monoclinic O10RbV4 (space group No. 12) was studied in r2SCAN (remark: the magnetic order is undecided), where its net magnetic moment μ equals 0.00 μB/atom.